Simulation summary

Calculations on the gas-phase reaction Hf(CH3O)3Cp + B(OH)(OSiH3)2 → Hf(OB(OSiH3)2)(CH3O)2Cp + CH3OH (second reactant: a molecular model of boron's hydroxyl; surface modeled: silica) with ωB97M-V//ωB97X-D3(BJ) (remark: not checked against measurements) yield a reaction enthalpy at 298 K of -15.7 kJ/mol, a Gibbs energy of reaction at 100 °C and 1 bar of -2.6 kJ/mol, a Gibbs energy of reaction at 200 °C and 1 bar of 1.0 kJ/mol, a Gibbs energy of reaction at 300 °C and 1 bar of 4.5 kJ/mol and a Gibbs energy of reaction at 400 °C and 1 bar of 8.0 kJ/mol.

Calculations on a Ga atom (neighbours O at 1.81, 1.83 and 1.89 Å; H at 1.65 Å; nearest metal Zn at 3.04 Å; 1.65 Å from the defect) at an O vacancy holding one H (charge +1; as H on metal; the missing O was bonded to 2 In and 1 Ga; nearest metals Ga at 1.9 Å, In at 2.0 Å, In at 2.4 Å, Ga at 3.3 Å and Zn at 3.4 Å) in a-InGaZnO4 obtained at a quenching rate of 3 K ps⁻¹ with r2SCAN (remark: not checked against measurements; a learned potential made the glass; without the cell's charged background, about 0.2 eV higher per unit of positive charge; with the core hole its sign may differ) yield an initial-state Ga 1s binding-energy shift (relative to its element's mean in the defect-free film) of 0.45 eV and an initial-state Ga 1s binding-energy shift (relative to the same atom without the defect) of 0.50 eV.

With r2SCAN, we obtain for a single Li interstitial in amorphous sp² BN (defect charge +1, EF at mid-gap, mean over cells (lowest-energy site in each)) (remark: not checked against measurements; the glass is a bond-switching model; the glass settled further in some cells) a solution energy (against bulk Li) of -1.66 eV and a solution energy (against a free Li atom) of -3.24 eV.

Calculations on the gas-phase dissociation GeMe(NH2)2 → GeMe(NH2) + NH2 with ωB97M-V//ωB97X-D3(BJ) (remark: not checked against measurements) yield a bond dissociation energy at 0 K of 1.83 eV.

With r²SCAN with spin–orbit coupling, we obtain for Au5Ba (P6/mmm, no. 191) (geometry optimized at the r²SCAN level) a mean Fermi velocity of 7.31 ×10⁵ m/s.

With harmonic transition-state theory on RPBE//rev-vdW-DF2, we obtain for the reaction CH3C(CH2)C(CH3)CH2O* → dmbd* + O* on Ru(10-15) (dmbd: 2,3-dimethylbutadiene) a log10 of the forward rate constant in s⁻¹ (200 °C) of 3.9, a log10 of the forward rate constant in s⁻¹ (300 °C) of 5.5, a log10 of the forward rate constant in s⁻¹ (400 °C) of 6.7 and a log10 of the backward rate constant in s⁻¹ (300 °C, per site at unit coverages) of -5.8.

Calculations on an S atom (in CH4O2S, which has no bond to the surface; bonded to 2 O and C) of reacted MeSO3H (split into CH4O2S (with no bond to the surface) and O (on Si)) on (2×1)-reconstructed Si(100) surface with one Si–OH and one Si–H per dimer, all Si–OH on the same side of the row (surface concentration Γ = 0.85 nm⁻²) with PBEsol ΔSCF on r²SCAN+rVV10 geometries (remark: its lab check passed, but had no case like this; other products may be lower) yield a core-level S 2p3/2 binding energy (from the vacuum level of the adsorbate-free surface, calibrated to one measured line) of 170.56 eV.

Calculations on polar orthorhombic (Pca21) ZrO2 with Sc on 6.25% of the cation sites and compensating vacancies on 1.56% of the O sites ((111) film, +3% biaxial strain, Zr30Sc2O63 SQS cell, homogeneous polarization switching via Pbcm with O crossing the cation planes) with r²SCAN+rVV10 (remark: not checked against measurements; the polar phase is strongly distorted) yield a switching barrier of 159.6 meV per formula unit, an energy of the reversed state relative to the start, with the dopants left in place of -4.5 meV per formula unit, a spontaneous polarization (half the charge switched along c) of 75.7 μC/cm² and a spontaneous polarization (normal to the film) of 42.4 μC/cm².